Simulation summary

Within r2SCAN with semicore states, an O atom (bonded to 2 Ga and 1 Zn at 1.82 to 2.02 Å) in gallium zinc oxide (amorphous, 1 Ga per 2 Zn) (defect-free, quenched sample 7) (remark: such values missed their lab check; a learned potential made the glass) is found to have a quadrupole coupling C_Q of ¹⁷O of 5.39 MHz. Within HSE06 on r2SCAN geometries, an O atom (bonded to 1 In and 2 Ga; 3.60 Å from the defect) at interstitial H (charge +1; as a hydroxyl; nearest metals Ga at 2.4 Å, Ga at 2.5 Å, In at 2.5 Å, Ga at 2.6 Å and In at 2.8 Å) in indium gallium oxide (amorphous, 1 In per 2 Ga) (remark: such values missed their lab check; a learned potential made the glass) is found to have a quadrupole coupling C_Q of ¹⁷O of 5.37 MHz. An O atom (bonded to 3 Ga; 2.36 Å from the defect) at an O vacancy holding one H (charge -1; as H on metal; the missing O was bonded to 1 In, 2 Ga and 1 Zn; nearest metals Zn at 1.6 Å, Ga at 2.0 Å, Ga at 2.1 Å, In at 2.5 Å and Ga at 2.9 Å) in amorphous InGaZnO_x (In/Ga/Zn molar ratio 2/3/1) was studied in HSE06 on r2SCAN geometries (remark: such values missed their lab check; a learned potential made the glass; it may ionize in a larger cell; metals trap two of the electrons, and in HSE06 such forms are almost never as stable as charge +1), where its quadrupole coupling C_Q of ¹⁷O equals 4.70 MHz. An O atom (of a hydroxyl; neighbours Ga at 2.03 Å (which has 5 O), Zn at 2.04 Å (4 O), In at 2.16 Å (6 O); H at 0.994 Å; 0.99 Å from the defect) at interstitial H (charge +1; as a hydroxyl; nearest metals Zn at 2.4 Å, Ga at 2.5 Å, In at 2.7 Å, Zn at 2.8 Å and Zn at 2.9 Å) in amorphous InGaZnO_x (In/Ga/Zn molar ratio 1/2/1) was studied in LAK on r2SCAN geometries (remark: such values missed their lab check; a learned potential made the glass), where its quadrupole coupling C_Q of ¹⁷O equals -5.30 MHz and its field-gradient asymmetry η equals 0.26. Within LAK on r2SCAN geometries, an O atom (neighbours Ga at 1.88 Å (which has 4 O), Ga at 1.98 Å (5 O), In at 2.20 Å (5 O), In at 2.61 Å (5 O); 2.25 Å from the defect) at an O vacancy (charge 0; the missing O was bonded to 3 In and 1 Ga; nearest metals In at 1.7 Å, In at 2.0 Å, In at 2.4 Å, Ga at 2.4 Å and Ga at 3.4 Å) in indium gallium oxide (amorphous, 1 In per 1 Ga) (remark: such values missed their lab check; a learned potential made the glass) is found to have a quadrupole coupling C_Q of ¹⁷O of 3.85 MHz and a field-gradient asymmetry η of 0.56. Within LAK on r2SCAN geometries, an O atom (neighbours Ga at 1.87 Å (which has 4 O), Ga at 1.93 Å (3 O), Zn at 2.10 Å (4 O); 2.94 Å from the defect) at an O vacancy (charge 0; the missing O was bonded to 2 Ga and 1 Zn; nearest metals Ga at 1.2 Å, Ga at 1.6 Å, Zn at 2.1 Å, Zn at 2.8 Å and Ga at 3.2 Å) in amorphous Ga-Zn oxide (Ga:Zn = 1:1) (remark: such values missed their lab check; a learned potential made the glass) is found to have a quadrupole coupling C_Q of ¹⁷O of 3.74 MHz and a field-gradient asymmetry η of 0.72. An O atom (bonded to 1 In and 2 Ga at 1.86 to 2.06 Å) in amorphous InGaZnO_x (In/Ga/Zn molar ratio 1/4/1) (defect-free, quenched sample 3) was studied in r2SCAN with semicore states (remark: such values missed their lab check; a learned potential made the glass), where its quadrupole coupling C_Q of ¹⁷O equals 4.18 MHz. Within LAK on r2SCAN geometries, an O atom (bonded to 1 In and 2 Ga; 3.31 Å from the defect) at an O vacancy holding one H (charge -1; as H on metal; the missing O was bonded to 1 Ga and 2 Zn; nearest metals Zn at 1.6 Å, Ga at 1.6 Å, Zn at 2.6 Å, Zn at 2.7 Å and Zn at 3.4 Å) in amorphous InGaZnO_x (In/Ga/Zn molar ratio 2/1/1) (remark: such values missed their lab check; a learned potential made the glass; it may ionize in a larger cell; metals trap two of the electrons, and in HSE06 such forms are almost never as stable as charge +1) is found to have a quadrupole coupling C_Q of ¹⁷O of 4.68 MHz. An O atom (bonded to 2 In and 1 Zn at 1.98 to 2.12 Å) in indium zinc oxide (amorphous, 2 In per 1 Zn) (defect-free, quenched sample 8) was studied in r2SCAN with semicore states (remark: such values missed their lab check; a learned potential made the glass), where its quadrupole coupling C_Q of ¹⁷O equals 4.46 MHz. Within LAK on r2SCAN geometries, an O atom (bonded to 2 In and 1 Ga at 1.81 to 2.22 Å) in amorphous InGaZnO_x (In/Ga/Zn molar ratio 4/1/1) (defect-free, quenched sample 5) (remark: such values missed their lab check; a learned potential made the glass) is found to have a quadrupole coupling C_Q of ¹⁷O of 4.15 MHz. An O atom (bonded to 1 In and 2 Zn; 3.78 Å from the defect) at an O vacancy holding one H (charge -1; as H on metal; the missing O was bonded to 1 In, 1 Ga and 1 Zn; nearest metals Ga at 1.8 Å, Zn at 1.9 Å, Zn at 2.5 Å, In at 2.7 Å and Ga at 3.6 Å) in amorphous In-Ga-Zn oxide (In:Ga:Zn = 2:1:2) was studied in HSE06 on r2SCAN geometries (remark: such values missed their lab check; a learned potential made the glass; it may ionize in a larger cell; metals trap two of the electrons, and in HSE06 such forms are almost never as stable as charge +1), where its quadrupole coupling C_Q of ¹⁷O equals 5.66 MHz. An O atom (bonded to 4 In at 2.09 to 2.38 Å) in non-crystalline In<sub>2</sub>O<sub>3</sub> (defect-free, quenched sample 6) was studied in LAK on r2SCAN geometries (remark: such values missed their lab check; a learned potential made the glass), where its quadrupole coupling C_Q of ¹⁷O equals 2.55 MHz. Within LAK on r2SCAN geometries, an O atom (of a hydroxyl; neighbours Ga at 1.90 Å (which has 5 O), Zn at 1.95 Å (4 O), In at 2.65 Å (6 O); H at 1.002 Å; 1.0 Å from the defect) at interstitial H (charge -1; as a hydroxyl; nearest metals Ga at 2.4 Å, Ga at 2.5 Å, Zn at 2.5 Å, In at 2.7 Å and In at 2.7 Å) in amorphous InGaZnO_x (In/Ga/Zn molar ratio 3/2/1) (remark: such values missed their lab check; a learned potential made the glass; it may ionize in a larger cell; metals trap two of the electrons, and in HSE06 such forms are almost never as stable as charge +1) is found to have a quadrupole coupling C_Q of ¹⁷O of 4.25 MHz and a field-gradient asymmetry η of 0.62. Within DFT-r2SCAN, an O atom (of a hydroxyl; neighbours Zn at 2.02 Å (which has 4 O), In at 2.21 Å (6 O), In at 2.42 Å (5 O); H at 0.986 Å; 0.99 Å from the defect) at interstitial H (charge -1; as a hydroxyl; nearest metals Zn at 2.5 Å, Zn at 2.5 Å, Zn at 2.6 Å, Zn at 2.7 Å and In at 2.9 Å) in amorphous In-Zn oxide (In:Zn = 1:5) (remark: such values missed their lab check; a learned potential made the glass; it may ionize in a larger cell; metals trap two of the electrons, and in HSE06 such forms are almost never as stable as charge +1; includes a lasting rearrangement of the glass) is found to have a quadrupole coupling C_Q of ¹⁷O of -5.05 MHz and a field-gradient asymmetry η of 0.51. Within LAK on r2SCAN geometries, an O atom (bonded to 2 Ga; to 3 Ga without the defect; 1.61 Å from the defect) at interstitial H (charge +1; as a hydroxyl; nearest metals Ga at 2.3 Å, Ga at 2.4 Å, Ga at 2.5 Å, Ga at 2.6 Å and Ga at 3.4 Å) in gallium zinc oxide (amorphous, 5 Ga per 1 Zn) (remark: such values missed their lab check; a learned potential made the glass; includes a lasting rearrangement of the glass) is found to have a quadrupole coupling C_Q of ¹⁷O of -4.59 MHz. Within DFT-r2SCAN, an O atom (bonded to 1 In and 2 Ga; 3.01 Å from the defect) (the higher in coupling of 2 such) at interstitial H (charge -1; as H on metal; nearest metals Ga at 1.5 Å, In at 2.5 Å, Ga at 2.8 Å, Ga at 2.9 Å and Ga at 3.2 Å) in indium gallium oxide (amorphous, 1 In per 5 Ga) (remark: such values missed their lab check; a learned potential made the glass; usually not the lowest form at this charge) is found to have a quadrupole coupling C_Q of ¹⁷O of 5.60 MHz and a field-gradient asymmetry η of 0.15. An O atom (bonded to 4 Zn; 3.11 Å from the defect) at an O vacancy holding two H (charge +2; as one H on metal and a hydroxyl; the missing O was bonded to 4 Zn; nearest metals Zn at 1.9 Å, Zn at 2.0 Å, Zn at 2.4 Å, Zn at 2.7 Å and Zn at 3.5 Å) in gallium zinc oxide (amorphous, 1 Ga per 5 Zn) was studied in LAK on r2SCAN geometries (remark: such values missed their lab check; a learned potential made the glass; the sign means little, as η is near 1), where its quadrupole coupling C_Q of ¹⁷O equals 1.35 MHz. Within DFT-r2SCAN, an O atom (bonded to 3 Ga; 3.71 Å from the defect) at interstitial H (charge -1; as a hydroxyl; nearest metals Ga at 2.4 Å, Zn at 2.5 Å, Zn at 2.7 Å, Ga at 3.2 Å and Ga at 3.2 Å) in gallium zinc oxide (amorphous, 2 Ga per 1 Zn) (remark: such values missed their lab check; a learned potential made the glass; metals trap two of the electrons) is found to have a quadrupole coupling C_Q of ¹⁷O of 4.94 MHz and a field-gradient asymmetry η of 0.21. Within LAK on r2SCAN geometries, an O atom (bonded to 1 In and 3 Zn; 2.72 Å from the defect) at interstitial H (charge -1; as a hydroxyl; nearest metals Zn at 2.3 Å, Zn at 2.4 Å, Ga at 2.7 Å, Zn at 2.9 Å and Ga at 3.0 Å) in amorphous InGaZnO_x (In/Ga/Zn molar ratio 2/1/3) (remark: such values missed their lab check; a learned potential made the glass; it may ionize in a larger cell; metals trap two of the electrons, and in HSE06 such forms are almost never as stable as charge +1) is found to have a quadrupole coupling C_Q of ¹⁷O of 4.69 MHz. Within DFT-r2SCAN, an O atom (bonded to 1 In, 2 Ga and 1 Zn; 3.10 Å from the defect) at interstitial H (charge -1; as H on metal; nearest metals Zn at 1.6 Å, Ga at 1.7 Å, Ga at 3.5 Å, In at 3.5 Å and In at 3.6 Å) in amorphous InGaZnO_x (In/Ga/Zn molar ratio 1/1/2) (remark: such values missed their lab check; a learned potential made the glass; usually not the lowest form at this charge) is found to have a quadrupole coupling C_Q of ¹⁷O of 3.78 MHz and a field-gradient asymmetry η of 0.40. An O atom (bonded to 3 In; 3.73 Å from the defect) at interstitial H (charge -1; as a hydroxyl; nearest metals In at 2.5 Å, In at 2.6 Å, In at 2.6 Å, In at 2.8 Å and In at 2.9 Å) in indium zinc oxide (amorphous, 5 In per 1 Zn) was studied in HSE06 on r2SCAN geometries (remark: such values missed their lab check; a learned potential made the glass; it may ionize in a larger cell; metals trap two of the electrons, and in HSE06 such forms are almost never as stable as charge +1), where its quadrupole coupling C_Q of ¹⁷O equals 4.56 MHz. An O atom (bonded to 1 Ga and 2 Zn at 1.80 to 1.95 Å) in amorphous In-Ga-Zn oxide (In:Ga:Zn = 1:3:6) (defect-free, quenched sample 6) was studied in LAK on r2SCAN geometries (remark: such values missed their lab check; a learned potential made the glass), where its quadrupole coupling C_Q of ¹⁷O equals -2.73 MHz. Within DFT-r2SCAN, an O atom (bonded to 3 Zn; to 1 In and 3 Zn without the defect; 2.67 Å from the defect) at interstitial H (charge -1; as a hydroxyl; nearest metals Zn at 2.5 Å, Zn at 2.5 Å, In at 2.7 Å, Zn at 2.7 Å and Zn at 2.8 Å) in amorphous InGaZnO_x (In/Ga/Zn molar ratio 1/1/4) (remark: such values missed their lab check; a learned potential made the glass; metals trap two of the electrons, and in HSE06 such forms are almost never as stable as charge +1; includes a lasting rearrangement of the glass) is found to have a quadrupole coupling C_Q of ¹⁷O of 3.14 MHz and a field-gradient asymmetry η of 0.40. Within LAK on r2SCAN geometries, an O atom (bonded to 3 In and 1 Zn at 2.06 to 2.16 Å) in amorphous In-Zn oxide (In:Zn = 1:1) (defect-free, quenched sample 5) (remark: such values missed their lab check; a learned potential made the glass) is found to have a quadrupole coupling C_Q of ¹⁷O of -3.26 MHz. Within HSE06 on r2SCAN geometries, an O atom (bonded to 4 In; 3.16 Å from the defect) at an O vacancy holding two H (charge +2; as one H on metal and a hydroxyl; the missing O was bonded to 4 In; nearest metals In at 2.1 Å, In at 2.2 Å, In at 2.5 Å, In at 2.6 Å and Ga at 3.6 Å) in indium gallium oxide (amorphous, 2 In per 1 Ga) (remark: such values missed their lab check; a learned potential made the glass) is found to have a quadrupole coupling C_Q of ¹⁷O of 3.04 MHz.